First-principles data

PBEsol ΔSCF on r2SCAN+rVV10 geometries run on surface-hydroxylated m-HfO₂(001) (7.6 OH_br/nm²), surface O atom (bonded to 2 Hf, and to Cl of the adsorbate; level with the adsorbate-free surface's top heavy atom) beside reacted ClF3 (split into ClF2 (on Hf and O) and F (on Hf)), at a coverage of 0.95/nm² (remark: its lab check passed, but had no case like this; other products may be lower; less sure, as electrons probably drifted into a level that the hole pulls down) finished: core-level O 1s binding energy (from the vacuum level of the adsorbate-free surface, calibrated to one measured line) = 538.70 eV, core-level O 1s binding-energy shift (relative to the substrate's own line) = 3.30 eV